Simulation summary

Crystal & Space group & System & Functional & Remark & Result \\
\hline
amorphous In-Ga-Zn oxide (In:Ga:Zn = 3:2:1) & - & Ga atom (bonded to 4 O at 1.83 to 1.88 Å) (the lower in coupling of 2 such), defect-free, quenched sample 3 & DFT-r2SCAN & such values missed their lab check; a learned potential made the glass & gallium-71 quadrupolar coupling C_Q 15.6 MHz; electric field gradient asymmetry parameter 0.41 \\
Pd2Si & No. 189 & Cu hopping between interstitial positions & DFT-r2SCAN & not checked against measurements; the whole cell distorts, so it may depend on the cell's size; a lower path may be missing & migration energy in the (001) plane 1.87 eV; 3D migration barrier 2.99 eV; solution energy at the highest saddle point, relative to bulk Cu 2.17 eV \\
Nb & No. 229 & freestanding 0.7 nm (110) film, 3 atomic layers thick, top surface covered by an ordered hydrogen overlayer at 6.4 atoms nm⁻² & RPBE on rescaled r2SCAN geometries & not checked against measurements & E_ads per H atom (vs. ½ H2, negative = exothermic, ZPE excluded) -0.80 eV \\
SiH3SiH2 adsorbed on Rh(111) precovered with 9.9 F per nm² & - & 1.01 nm² cell & optB88-vdW//rev-vdW-DF2 & the same calculation in rev-vdW-DF2 missed its lab check on clean surfaces & formation energy relative to SiH4(g) and H2(g) -2.14 eV \\
zinc-blende InP & F-43m & Se on P's site, charge +1, atom: In with 3 P at 2.53 Å and 1 Se at 2.72 Å, 2.7 Å from the defect & DFT-r2SCAN & - & QTAIM atomic charge of In in the ground state 0.85 e; change in In Bader charge relative to the perfect crystal 0.03 e \\
In-Zn-O in the amorphous phase (In:Zn at. ratio 1:3) & - & O atom (bonded to 1 In and 3 Zn; 3.52 Å from the defect) at interstitial H (charge -1; as a hydroxyl; nearest metals Zn at 2.5 Å, Zn at 2.6 Å, Zn at 2.7 Å, Zn at 2.7 Å and Zn at 2.8 Å) & DFT-r2SCAN & such values missed their lab check; a learned potential made the glass; it may ionize in a larger cell; metals trap two of the electrons, and in HSE06 such forms are almost never as stable as charge +1; includes a lasting rearrangement of the glass & C_Q (e²qQ/h) of ¹⁷O -1.69 MHz; electric field gradient asymmetry parameter 0.80 \\
zinc-blende AsGa & No. 216 & S-on-As substitution paired with a Ga-on-As antisite defect (SAs–GaAs), charge 0, spin 1/2, about C1 symmetry, nucleus: As with 4 Ga at 2.45 to 2.49 Å, 3.94 Å from the atom with the most spin & DFT-HSE06 & sensitive to the k-mesh; the sign means little, as η is near 1 & ⁷⁵As nuclear quadrupole coupling constant -19.1 MHz; asymmetry parameter η 0.91 \\
O_i near the SiO2/Si-strained Si0.75Ge0.25(110) interface & - & 3.3 Å into the amorphous SiO2 from interface 1, bonded to 2 Si at charge 0, bonded to 2 Si at charge -2, Fermi level at the VBM of Si0.75Ge0.25, against O2 molecules & HISS & one site in one model; not checked against measurements & formation energy, charge state 0 -2.39 eV \\
hydroxylated m-HfO2(-111) with 2.3 terminal OH, 2.3 bridging OH and 2.3 H2O per nm² & - & F atom (bonded to C; one of 6 alike) of intact adsorbed hexafluoroacetylacetone (enol), adsorbate coverage of 0.76 per nm² & r2SCAN ΔSCF on r2SCAN+rVV10 geometries & its lab check passed, but had no case like this; at best metastable, as a reacted form is lower; a bond of the surface opens & F 1s BE (vs. E_vac of the adsorbate-free surface, one-point calibration to experiment) 692.69 eV \\
amorphous In-Ga-Zn-O (In:Ga:Zn = 3:1:1) & - & O atom (bonded to 3 In and 1 Zn; 3.38 Å from the defect) at an O vacancy (charge 0; the missing O was bonded to 2 In and 2 Zn; nearest metals Zn at 1.6 Å, Zn at 1.8 Å, In at 1.8 Å, In at 2.5 Å and Zn at 3.7 Å) & DFT-r2SCAN & not checked against measurements; a learned potential made the glass; with the core hole its sign may differ & initial-state O 1s core-level shift (CLS) from the mean O binding energy in the defect-free film -0.03 eV; initial-state oxygen 1s core-electron binding energy minus that of the same atom without the defect -0.07 eV \\
clean Cu(100) & - & band of the rock of CH3 bonded to N (the 3rd highest in wavenumber of 4 such; one mode per cell) at the reacting site after the step SiMe3(NMe2) → SiMe3* + NMe2*, lateral cell size 1.0 nm² & r2SCAN+rVV10 & such values missed their lab check in r2SCAN+rVV10; the product may have lower forms & ω_harm 1096 cm⁻¹; harmonic wavenumber with deuterium substituted for hydrogen 836 cm⁻¹ \\
NTi2 & No. 136 & Ar hopping between interstitial positions, highest TS for 3D diffusion, Ar coordination: 6 Ti + 6 N, off-lattice host N & DFT-r2SCAN & - & shortest Ar-Ti interatomic distance 2.30 Å; shortest Ar-N interatomic distance 2.50 Å; shortest distance from Ar to the ideal lattice position of a remaining Ti atom 1.70 Å; off-centre distance of Ar from the nearest N vacancy site 2.5 Å \\
bare Al(111) & - & ordered monolayer of the alcohol C12H26O (R-OH → RO* + ½ H2, R = dodecyl), 3.63 molecules per nm², 1 per cell & rev-vdW-DF2 & not checked against measurements; a thicker slab binds a little more weakly & SAM formation energy per molecule vs the unfunctionalized surface and gas-phase precursor (negative if exothermic) -2.03 eV; grafting energy per unit area from the vapour onto the ungrafted surface (negative = favourable) -7.4 eV/nm² \\
hexagonal La2O3 & No. 164 & O vacancy paired with a Hf-on-La substitution (VO–HfLa), charge -2, spin 3/2, on the O site with 4 La at a mean 2.39 Å, about C3v symmetry, nucleus: O with 4 La at 2.35 to 2.48 Å, 5.89 Å from the atom with the most spin & PBEsol on HSE06 geometries & the ground state is unsure & isotropic part of the ¹⁷O hyperfine tensor -1.83 MHz; axial component of the ¹⁷O hyperfine tensor, (A∥ − A_iso)/2 -0.16 MHz; ¹⁷O quadrupole coupling constant -0.74 MHz; spin density integrated over the atom's Voronoi cell 0.006 electrons \\
interstitial H in amorphous In-Ge oxide (In:Ge = 5:1) & - & mean over O sites bonded to 3 In & DFT-r2SCAN & a learned potential made the glass; not checked against measurements & ΔE_site relative to the average oxygen site (charge +1) -0.33 eV \\
HfO2/SiO2 on Si0.5Ge0.5(001) strained to Si & - & Si atom (bonded to 3 O at 1.62 to 1.67 Å and 1 Si at 2.50 Å; 1.4 Å from the defect's centre; 2.4 Å into the amorphous SiO2 from the Si0.5Ge0.5/SiO2 interface at the channel's upper face) at an O vacancy (charge 0; 2.3 Å into the amorphous SiO2 from the Si0.5Ge0.5/SiO2 interface at the channel's upper face) in a stack & DFT-HSE06 & one small model of the interface; the alloy is an ordered stand-in & q_IAO(Si) in the ground state 1.38 e \\